Task: estimate the GGA-PBEsol result for HfSn3S8 (R-3m).
Answer: CBM effective mass 0.41 mₑ

Q: What does r²SCAN give for In2IBr (C2/m) (SL with (m, n) = (2, 2))?
A: The CBM effective mass is 0.27 mₑ.

Q: What does GGA-PBEsol give for OsAsP (P21212) (SL with (m, n) = (2, 2))?
A: The CBM effective mass is 1.07 mₑ.

Q: What does r2SCAN+D3(BJ) give for Cs2AgAuO2 (C2/m) (SL with (m, n) = (1, 1))?
A: The CBM effective mass is 0.92 mₑ.

Task: estimate the GGA-PBEsol result for LaScTa2O8 (Cm) (remark: doubtful).
Answer: CBM effective mass 1.53 mₑ

Q: What does revTPSS give for Al2AsSb (R3m)?
A: The CBM effective mass is 0.12 mₑ.

Q: What does GGA-PBEsol give for ScInO3 (P63/mmc)?
A: The CBM effective mass is 0.29 mₑ.

Q: What does GGA-PBEsol give for ScGaInN3 (Pm) (SL with (m, n) = (1, 1))?
A: The CBM effective mass is 0.21 mₑ.

Q: What does GGA-PBEsol give for NaBiTe2 (I41/amd)?
A: The CBM effective mass is 0.06 mₑ.

Q: What does WC give for In2GaAlO6 (R3)?
A: The CBM effective mass is 0.22 mₑ.

Q: What does GGA-PBE give for H2Cd2O2BrCl (P3m1) (1 + 1 superlattice)?
A: The CBM effective mass is 0.28 mₑ.

Q: What does r²SCAN give for SnMgSiGeN4 (Cm) (SL with (m, n) = (1, 1))?
A: The CBM effective mass is 0.60 mₑ.

Task: estimate the LDA result for LiScSe2 (P-6m2) (remark: doubtful).
Answer: CBM effective mass 1.07 mₑ

Task: estimate the GLLB-SC result for layered hexagonal AlN (P63/mmc).
Answer: CBM effective mass 0.33 mₑ

Task: estimate the r²SCAN result for CsSnBr2Cl (P4/mmm).
Answer: CBM effective mass 0.13 mₑ

Task: estimate the LDA result for B2PSb (R3m).
Answer: CBM effective mass 0.31 mₑ